DFT results

According to TASK, an O vacancy with 2 N in place of 2 O beside it near the interface of amorphous Al2O3 on monolayer MoS2 (1.5 Å into the amorphous Al2O3 from interface 1) (remark: one site in one model; shallow levels aren't counted; includes a wider rearrangement of the stack; a more oxidized form may be more stable; its depth differs with its charge) has a most stable charge state for E_F at the valence band maximum of monolayer MoS2 of 3 e and a thermodynamically stable charge state q at E_F = E_c of monolayer MoS2 of 0.00 e. According to HSE06+D3(BJ), the S_O substitutional defect near the interface of amorphous HfO2 on 1L MoS2 (1.2 Å into the amorphous HfO2 from interface 1, at a site bonded to 3 Hf) (remark: one site in one model; shallow levels aren't counted; includes a wider rearrangement of the stack; a more oxidized form may be more stable; a charge that is stable in HSE06 wasn't tried in r2SCAN) has a most stable charge state for E_F at the valence band maximum of monolayer MoS2 of 6 e and a thermodynamically stable charge state q at E_F = E_c of monolayer MoS2 of 0.00 e.